DFT results

[PBEsol ΔSCF on r²SCAN geometries] W(110)/a-Al₂O₃/W(110) MIM structure with 6.2 added oxygen atoms per nm², O atom (bonded to 2 Al at 1.77 to 1.87 Å and 1 W at 2.53 Å; bonded to the added W; 4.6 Å into the amorphous Al2O3 from the electrode's outer plane) at W on Al's site (2.4 Å into the amorphous Al2O3 from the electrode's outer plane) in a stack (remark: atoms' shifts narrowly missed their lab check; one small model of the interface; the stack has a lower, rebuilt form; includes a wider rearrangement of the stack; the oxide's binding energies are probably too high): O 1s CEBE (zero at EF, scale calibrated to one measured line) = 530.12 eV
[DD-r²SCAN] alpha-Al2O3 (R-3c), Ge on Al's site next to Zr on Al's site, in its lowest form at each charge (remark: the supercell may bias an open shell's anisotropy; not checked against measurements): lowest principal value of the elastic dipole tensor for q = -1, EF = E_VBM (positive = expansive) = 20.6 eV, middle principal elastic dipole moment at charge -1, Fermi level at VBM (sign convention: positive expands the crystal) = 51.5 eV, P_max(q = -1, EF = E_VBM), largest eigenvalue of the elastic dipole tensor (positive = expansion) = 51.5 eV
[r²SCAN + transition-state theory] interstitial H in amorphous In-Ga-Zn oxide (In:Ga:Zn = 4:1:1), 174-atom sample no. 6 (remark: a learned potential made the glass; the activation energy is too high, to judge by measurements): lg(D / cm² s⁻¹) at 100 °C for q = +1 = -18.5, lg(D / cm² s⁻¹) at 200 °C for q = +1 = -14.7, lg(D / cm² s⁻¹) at 300 °C for q = +1 = -12.2, lg(D / cm² s⁻¹) at 400 °C for q = +1 = -10.5
[r²SCAN with HSE06 band edges] InAlP₂ (P-4m2, tetragonal), gallium dopant on an aluminum site: stable dopant charge state q (the only one) = 0.00 e
[LAK with a full core hole on r²SCAN geometries] amorphous InGaZnO4 (cooled at 3 K/ps), O atom (of a hydroxyl; neighbours Ga at 1.85 Å (which has 4 O), Ga at 2.14 Å (5 O); H at 0.992 Å; 0.99 Å from the defect) at interstitial H (charge +1; as a hydroxyl; nearest metals Ga at 2.3 Å, Ga at 2.6 Å, In at 2.8 Å, In at 3.1 Å and In at 3.1 Å), 1 eV broadening, energy scale calibrated to ZnO's measured peak (remark: not checked against measurements; a learned potential made the glass): X-ray absorption cross-section σ at O K-edge peak 1 of 2 = 1.27 Mb, σ_abs at O K-edge peak 2 of 2 = 1.15 Mb
[r²SCAN on HSE06 geometries] monoclinic HfO2 (P21/c), Zr on Hf's site next to interstitial Cu, charge 0, spin 1/2, about C1 symmetry, nucleus: Hf with 7 O at 2.04 to 2.28 Å, 3.45 Å from the atom with the most spin (remark: hardly checked against measurements for such a metal; this charge is never the stable one; the isotropic part lacks core polarization): A_iso(¹⁷⁷Hf) = 38.1 MHz, ¹⁷⁷Hf anisotropic hyperfine parameter b (A∥ = a + 2b) = 1.03 MHz
[PBEsol on r²SCAN geometries] interstitial Ru in amorphous SiBCN containing 8% H, averaged over the lowest-energy site in each cell (remark: not checked against measurements; the glass is a bond-switching model; the guest binds to a flaw of the glass in some cells; charge or spin leaves the guest in some cells): (+/0) thermodynamic transition level above the valence band edge = 0.51 eV
[PBEsol on HSE06 geometries] baddeleyite (zirconium dioxide), pair made of an oxygen self-interstitial and a titanium dopant on a zirconium site, charge -1, spin 1/2, about C1 symmetry, nucleus: Zr with 8 O at 2.07 to 2.36 Å, 2.2 Å from the atom with the most spin (remark: this charge is never the stable one; the isotropic part lacks core polarization): axial hyperfine parameter b of ⁹¹Zr (defined by A∥ = a + 2b) = 0.37 MHz
[rev-vdW-DF2] the sublimation 1/2 Mg2(C8H11N2)2(tBu)2(s) → MgC12H20N2(g) (C8H11N2 has SMILES CC(C)N=Cc1ccc[n-]1), molecular crystal, space group P-1, 1 formula unit per primitive cell (remark: this method missed its lab check on differences between like compounds): ΔZPVE (solid → vapor) = -3.6 kJ mol⁻¹
[transition-state theory on ωB97M-V//r²SCAN+rVV10] otherwise clean (10-10)-oriented GaN surface, reaction CH3* + H* → CH4(g) (recombinative desorption) at two bonded surface atoms (B-CH3 and N-H), surface cell area 1.32 nm² (remark: r2SCAN+rVV10 missed its lab check on barriers): lg(k/s⁻¹) at 700 °C = 2.3, lg(k/s⁻¹) at 900 °C = 4.2, lg(k/s⁻¹) at 1100 °C = 5.6
[DFT (LDA)] wurtzite AlN with Mg on 16.7% of the cation sites and Si on 16.7% of the cation sites, (0001) film at 0% biaxial strain, one quasi-random Al32Mg8Si8N48 cell, uniform polarization reversal through the layered hexagonal structure (remark: not checked against measurements): ferroelectric switching energy barrier = 400.7 meV per formula unit, ΔE(reversed − initial), same dopant site occupancy = 0.6 meV per formula unit, spontaneous polarization Ps (half the switched charge along c) = 135.5 μC/cm2
[DFT-HSE06] single Si vacancy in the near-interface region of Si₂N₂O on (001)-oriented Si, depth 2.1 Å in Si (interface 2), site coordinated by 4 Si (remark: one site in one model; this method missed its lab check): defect effective U parameter centered on charge state +1 = 0.38 eV, defect effective U parameter centered on charge state 0 = 0.96 eV
[r²SCAN+rVV10] Te_Mo in free-standing monolayer 2H-MoTe₂ (remark: such values missed their lab check): (+/0) thermodynamic transition level above the valence band edge = 0.05 eV
[ωB97M-V//r²SCAN+rVV10] H-passivated InP(001) with a 2×2 reconstruction, reaction Zn(CH3)2(g) + H* → ZnCH3* + CH4(g) (exchange with a surface group; the molecule's C atom bonds to the surface group's H atom, and the rest of the molecule stays on the surface) at a surface P atom, each dimer carrying one hydrogen atom, supercell area 1.39 nm² (remark: not checked against measurements): energy of desorption of the gaseous product = 0.18 eV
[HISS] oxygen vacancy with incorporated hydrogen near the interface between amorphous Hf₀.₅Zr₀.₅O₂ and the amorphous SiO₂ beneath it, z = 1.2 Å into amorphous Hf₀.₅Zr₀.₅O₂, with z = 0 at interface 1 (remark: one site in one model; not checked against measurements): H binding energy at fixed charge state q = +1 (free-atom reference, positive = bound) = 3.71 eV, H binding energy with EF at the conduction band edge of a-Hf₀.₅Zr₀.₅O₂ (free-atom reference, positive = bound) = 1.97 eV
[RPBE ΔSCF on r²SCAN+rVV10 geometries] bare, distorted (100) surface of cubic TaN, Cl atom (bonded to Si, and to Ta of the surface; Cl-Si 2.50 Å, Cl-surface Ta 2.52 Å; one of 3 alike) of intact adsorbed Si2Cl6, adsorbate coverage of 0.65 per nm² (remark: not checked against measurements; the thin slab distorts; the surface is metastable, as it has a lower form; partly dissociated, with a bond stretched by over 18%; the slab is probably too thin, so it may be 0.4 eV off): ΔBE(Cl 2p3/2) vs. Cl bonded to Si in Si₂Cl₆(g) (adsorbate-free surface work function Φ added) = -4.10 eV
[ωB97M-V/SMD//B3LYP-D4] the second intermediate in the aqueous cleavage of the Si-O bond of Si(NH2)2(OH)-OSiH3 (a cluster model of silicon oxynitride) by H2F3⁻, 3 further explicit waters, etchant at 1 mol/L, associative path; at this point: adduct: bond order (Wiberg) of the Si–O linkage to the departing fragment = 0.68, charge of the central Si in Knizia's intrinsic atomic orbital scheme = 1.90 e, IAO atomic charge on the departing O atom = -1.03 e, Si-F Wiberg bond order (new bond) = 0.58
[ωB97X-D3(BJ)] gas-phase proton-transfer reaction GeCl₄ + CH₃C(O)OH → GeCl₃OC(CH₃)(O) + HCl: bond length r(Ge–Cl) (reactant 1, reacting bond) = 2.11 Å, Mayer's bond order for the reacting germanium-chlorine bond in the first-listed reactant = 1.12, q_Hirshfeld(Ge) in the first reactant = 0.42 e, H–O interatomic distance for the bond undergoing reaction in the second reactant = 0.97 Å, H–O Mayer bond order in the second reactant (reacting bond) = 0.95
[HSE06-D3(BJ)//r²SCAN+rVV10] surface-fluorinated bixbyite In₂O₃(111) (F coverage: 3.4 atoms/nm²), ligand transfer F* + Al(CH3)3 → CH3* + AlF(CH3)2, which hands CH3 to a top In atom (originally bonded to 3 O and 3 F), surface unit cell of 1.78 nm² (remark: not checked against measurements; the reagent may bind far more strongly at the surface's O): reactant adsorption energy before reaction (negative means binding) = -1.81 eV
[r²SCAN-D4/SMD//B3LYP-D4] aqueous-phase Si–O bond scission in the SiO₂ cluster model Si(OSiH₃)(OH)₂-OH by HF in the presence of HCl, 1 M pre-complexed etchant, +3 explicit H2O, associative route (remark: this method missed its lab check; the change with temperature is unreliable): log10 of the Eyring rate constant per bond (s⁻¹) at 80 °C and 1 M preassociated etchant = 3.5
[DFT-r2SCAN] Cl_Cu substitution at the metastable configuration of the coincidence-site-lattice interface between Al-terminated θ-CuAl₂(001) and N-terminated WC-type TaN(0001), one solute atom per 1.08 nm², with TaN strained 0.1% and -3.7% to fit a 3:15 surface-cell match at 15° rotation (remark: not checked against measurements; an idealized interface, with no sites tried inside the TaN; the clean interface may be only metastable; a lower structure may exist; the solute relaxes over 1 Å off that site): segregation energy from its most stable form, off the lattice sites beside an empty Cu site, in bulk CuAl2 (negative if bound) (most stable site) = -2.67 eV
[r²SCAN-D4//ωB97X-D3(BJ)] post-reaction complex of the abstraction Al(C₂H₅)₃ + NH₂ → Al(C₂H₄)(C₂H₅)₂ + NH₃ in the gas phase, multiplicity: doublet (remark: not checked against measurements): ΔH(298 K) relative to separated reactants = -164.6 kJ mol⁻¹
[HSE06 on r²SCAN geometries] amorphous Ga-Zn oxide (Ga:Zn = 1:1), O atom (bonded to 1 Ga and 3 Zn; 2.94 Å from the defect) at interstitial H (charge -1; as a hydroxyl; nearest metals Ga at 2.5 Å, Ga at 2.6 Å, Zn at 2.6 Å, Zn at 2.9 Å and Zn at 3.4 Å) (remark: such values missed their lab check; a learned potential made the glass; metals trap two of the electrons; includes a lasting rearrangement of the glass): oxygen-17 quadrupolar coupling C_Q = 3.10 MHz
[DFT-r2SCAN] amorphous indium gallium zinc oxide with an atomic ratio of In:Ga:Zn = 3:1:1, O atom (bonded to 3 In and 1 Ga; 3.43 Å from the defect) at an O vacancy (charge +2; the missing O was bonded to 2 In and 1 Ga; nearest metals Ga at 1.7 Å, In at 2.1 Å, In at 2.3 Å, In at 3.2 Å and Ga at 3.3 Å) (remark: not checked against measurements; a learned potential made the glass; without the cell's charged background, about 0.2 eV higher per unit of positive charge; with the core hole its sign may differ): initial-state oxygen 1s core-electron binding energy minus its mean value in the film without defects = 0.35 eV, initial-state O 1s core-level binding energy shift relative to the same atom in the defect-free structure = -0.01 eV
[r²SCAN+rVV10//rev-vdW-DF2] surface step Ru(p-cymene)(1,3-chd)* → Ru(cyclo[C(CH(CH₂)(CH₃))CHCHC(CH₃)CHCH])(1,3-chd)* + H* on CO-precovered Ru(10-15) (5.9 CO nm⁻²), 1.69 nm² cell, chd: 1,3-cyclohexadiene, cymene: p-cymene (remark: the same calculation in rev-vdW-DF2 missed its lab check on clean surfaces' barriers): ΔETS relative to the clean surface (gas-phase reference for both) = 1.23 eV
[RPBE] C diffusion along the coincidence interface of Cu(111) with β-Si3N4(0001), matched at 9:1 surface cells, rotated by 0°, Si3N4 strained by -0.3% and -0.3% (remark: the same calculation in r2SCAN missed its lab check; an idealized interface): diffusion activation energy along [-101], including any defect formation = 1.52 eV, diffusion activation energy along [1-21], including any defect formation = 1.52 eV, activation energy in the easiest direction minus the bulk value = 0.46 eV, Qgb − Qv + E_seg (minimum over directions, E_seg < 0 for segregation) = -0.53 eV
[optB88-vdW//rev-vdW-DF2] SiH₂I₂* → SiH₂I* + I* on Co/Si-terminated CoSi(100) with 5.1 I/nm² preadsorbed, 1.17 nm² surface supercell (remark: the same calculation in rev-vdW-DF2 missed its lab check on clean surfaces' barriers; it may split as it lands; the layer rearranges into a higher form than its reference, and a lower one may exist; the search may have missed a lower arrangement of the layer; only an estimate, as no saddle converged): reaction barrier measured from the adsorbed reactant = 1.48 eV
[r²SCAN+rVV10//rev-vdW-DF2] decomposition of ScCl₃* to ScCl₂* + Cl* over Al/Sc-terminated Al₃Sc(111) in the presence of coadsorbed CH₃ (8.6 nm⁻²), 1.16 nm² surface supercell (remark: the same calculation in rev-vdW-DF2 missed its lab check on clean surfaces' barriers; only an estimate, as no saddle converged; it binds differently on the clean surface): ΔETS relative to the clean surface (gas-phase reference for both) = 2.58 eV
[LAK on r²SCAN geometries] InSb (F-43m) at a substitutional Sn doping level of 9.0×10²⁰ cm⁻³ (In-site dopant fraction x = 6.25%), ordered doping with neutral centers, lattice parameters constrained to undoped r2SCAN+rVV10 values, excluding spin-orbit coupling (remark: the same calculation in HSE06 missed its lab check; the sampled k-points may miss some valleys): blue shift of the absorption edge of the undoped host at the same electron concentration in jellium = 1.058 eV, conductivity effective mass of the undoped host with an equal electron concentration in jellium = 0.209 m_0, unscreened plasma frequency of the undoped host with the same number of electrons in a jellium background = 2.44 eV
[ωB97M-V/SMD//B3LYP-D4 with 12 explicit outer waters] [Au(HSO₄)(H₂O)₃]2+ = [Au(SO₄)(H₂O)₃]+ + H+ (aqueous), ligand, in any protonation state: sulfate (remark: this method missed its lab check; the method's mean absolute error on like measurements is 1.6 log units): acid dissociation constant (pKa) at 25 °C = -8.1, standard free energy of reaction (ΔG°_r, 25 °C) = -46.2 kJ mol⁻¹
[PBEsol at r²SCAN's lattice] aluminum nitride (AlN), pair made of a nitrogen self-interstitial and a hydrogen interstitial, defect charge +1, C1 point symmetry: H–N bond length at the defect = 1.052 Å, H···A distance (A = nearest acceptor faced by the defect H, here N) = 2.015 Å
[rev-vdW-DF2] AlH(CH₃)I on Al/Cu-terminated η2-CuAl(001) (axis setting b < c < a): ΔE_ZPE upon adsorption = 0.04 eV, net adsorbate charge (Bader partitioning of the electron density) = -0.32 e, work function shift on adsorption at 1 adsorbate per 1.23 nm² = 0.15 eV, highest harmonic wavenumber of the adsorbate = 3016 cm-1